## amorphous HfO2 film surface with an areal OH density of 6.7/nm², reaction HfCl4 → HfCl3* + Cl* at a full inhibitor layer of 1-hexyne (bound by BuCCH + OH* → C6H9* + H2O; 5.0 per nm²), less one molecule per cell,, 1.19 nm² cell, gas at 10 Pa
transition-state theory on rev-vdW-DF2//r2SCAN+rVV10 results
remark: not checked against measurements; from a constrained structure, not a true saddle; one patch of a glass that a learned potential made; the top may be a constrained point on the way into the layer; with estimated vibrations
base-10 logarithm of the unimolecular rate constant from the adsorbed state in s⁻¹ at 250 °C: 7.1

## clean molybdenum (110) surface, tricarbonyl(trimethylenemethane)ruthenium adsorbed on a full inhibitor layer of trimethoxy(propyl)silane (bound by Si(nPr)(OMe)3 → SiC5H13O2* + CH2O* + ½ H2; 2.0 per nm²), less one molecule per cell,, 1.54 nm² cell
r2SCAN+rVV10 results
remark: the adsorbed molecule has taken so much charge that it has all but reacted
d_min(Ru_molecule–Mo_surface): 2.61 Å

## wz-CoO(0001) with 5.7 bridging OH nm⁻², as a model of the native oxide on cobalt, reaction O-H* + MoO2Cl2 → O-MoO2Cl* + HCl at a full inhibitor layer of aniline (bound by aniline + OH* → C6H6N* + H2O; 3.6 per nm²), 1.40 nm² cell, gas at 10 Pa
transition-state theory on r2SCAN+rVV10 results
remark: not checked against measurements; with estimated vibrations
log10 of the first-order rate constant for desorption of the gaseous product in s⁻¹ at 400 °C: 12.4
log10 of the reactive uptake coefficient at 400 °C: 0.0

## amorphous SiO2 film surface with an areal OH density of 4.1/nm², HfCl4 adsorbed on a full inhibitor layer of benzoic acid (bound by PhCOOH + OH* → C7H5O2* + H2O; 3.4 per nm²), 1.45 nm² cell, gas at 10 Pa
transition-state theory on optB88-vdW//r2SCAN+rVV10 results
remark: not checked against measurements; one patch of a glass that a learned potential made; the slab has a lower form; with estimated vibrations
base-10 logarithm of the equilibrium fractional coverage of the intact adsorbate at 250 °C, without reactions: -3.7

## amorphous Si3N4 film surface with NH2 and NH site densities of 4.3 and 4.3 nm⁻², respectively, reaction N-H* + Rh(acac)3 → N-Rh(acac)2* + Hacac (Rh(acac)3 = tris(acetylacetonato)rhodium), 2.33 nm² cell, gas at 10 Pa
transition-state theory on r2SCAN+rVV10 results
remark: this method missed its lab check on sticking probabilities; a lower path may exist; its edge-sharing tetrahedra may be unusually reactive; one patch of a glass that a learned potential made; the slab has a lower form
log10 of the net rate per site in s⁻¹ at 150 °C, ignoring competing reactions: -11.2
log10 of the net rate per site in s⁻¹ at 250 °C, ignoring competing reactions: -9.3
log10 of the net rate per site in s⁻¹ at 350 °C, ignoring competing reactions: -8.2
log10 of the net rate per site in s⁻¹ at 450 °C, ignoring competing reactions: -7.5

## W native oxide, modeled as a-WO3 with 4.1 OH/nm², reaction C4H10O3P* + H* → C4H10 + HO3P* at a full inhibitor layer of butylphosphonic acid (bound by BuPO3H2 + OH* → PC4H10O3* + H2O; 1.4 per nm²), 1.46 nm² cell
transition-state theory on HSE06-D3(BJ)//r2SCAN+rVV10 results
remark: r2SCAN+rVV10 missed its lab check on layers' densities and losses; a lower path may exist; one patch of a glass that a learned potential made; other bonds change too; with estimated vibrations
log10 of the net rate per site in s⁻¹ at 150 °C, ignoring competing reactions: -20.2
log10 of the net rate per site in s⁻¹ at 250 °C, ignoring competing reactions: -13.8
log10 of the net rate per site in s⁻¹ at 350 °C, ignoring competing reactions: -9.5
log10 of the net rate per site in s⁻¹ at 450 °C, ignoring competing reactions: -6.4

## pristine TiN(100), TiBr4 adsorbed on a full inhibitor layer of butanethiol (bound by BuSH → C4H9S* + ½ H2; 5.6 per nm²), 1.78 nm² cell, gas at 10 Pa
transition-state theory on r2SCAN+rVV10 results
remark: not checked against measurements; the reference layer relaxed to a lower form; with estimated vibrations
base-10 logarithm of the equilibrium fractional coverage of the intact adsorbate at 400 °C, without reactions: -10.8

## pristine NiAl(110), (cyclopentadienyl)tris(dimethylamido)hafnium adsorbed, 0.92 nm² cell
transition-state theory on rev-vdW-DF2//r2SCAN+rVV10 results
remark: not checked against measurements; crowded by its periodic images
Arrhenius activation energy of molecular desorption at 250 °C: 1.09 eV
log10(k_des/s⁻¹) for molecular desorption at 150 °C: 10.2
log10(k_des/s⁻¹) for molecular desorption at 250 °C: 12.7

## amorphous MoO3 with 4.1 × 10¹⁴ OH/cm² (model of Mo native oxide), reaction [C6H6N]* + Ru(tmm)(CO)3 → [C6H6N]Ru(tmm)(CO)2* + CO (Ru(tmm)(CO)3 = tricarbonyl(trimethylenemethane)ruthenium) at a full inhibitor layer of aniline (bound by aniline + OH* → C6H6N* + H2O; 2.7 per nm²), less one molecule per cell,, 1.46 nm² cell
optB88-vdW//r2SCAN+rVV10 results
remark: not checked against measurements; a structure isn't fully relaxed; from a constrained structure, not a true saddle; one patch of a glass that a learned potential made
transition-state energy relative to the separated reactants: 1.22 eV
reaction barrier from the adsorbed state: 2.43 eV

## Ge(100)-(2×1), with one H on each dimer atom, reaction Ge-H* + SiHCl3 → Ge-SiHCl2* + HCl, 1.28 nm² cell
optB88-vdW//r2SCAN+rVV10 results
remark: r2SCAN+rVV10 missed its lab check on barriers
reaction barrier from the adsorbed state: 1.56 eV
transition-state energy relative to the separated reactants: 1.17 eV

## clean copper (111) surface, reaction AlHMe2 → AlMe2* + H* (AlHMe2 = hydridodimethylaluminium) at a full inhibitor layer of butanethiol (bound by BuSH → C4H9S* + ½ H2; 6.1 per nm²), less one molecule per cell,, 1.48 nm² cell
r2SCAN+rVV10 results
remark: not checked against measurements
transition-state energy relative to the separated reactants: -1.34 eV
reaction barrier from the adsorbed state: 0.28 eV
reaction energy from the separated reactants to the adsorbed products: -1.68 eV

## bare W(110), reaction C9H13O3Si* + H2O → SiPh(OMe)3 + OH* at a full inhibitor layer of trimethoxy(phenyl)silane (bound by SiPh(OMe)3 → SiC9H13O3* + ½ H2; 1.3 per nm²), 1.48 nm² cell, gas at 10 Pa
transition-state theory on rev-vdW-DF2//r2SCAN+rVV10 results
remark: r2SCAN+rVV10 missed its lab check on layers' densities and losses; a higher saddle may lie on the way; crowded by its periodic images; includes a rearrangement of the surface; some of the layer's molecules broke further as it was packed
activation energy for reaction out of the adsorbed state from the Arrhenius equation at 250 °C: 0.72 eV
base-10 logarithm of the unimolecular rate constant from the adsorbed state in s⁻¹ at 250 °C: 5.7